First-principles data

Calculations on a sheet of VAsBr [P3m1] (2 layers) with DFT-LDA yield a total magnetic moment per atom of 0.03 μB per atom.
With SevenNet-l3i5 (machine-learned potential), we obtain for SrMgScCd (110) [#99] (10.4 Å film) a surface energy per unit area of 0.41 J m⁻².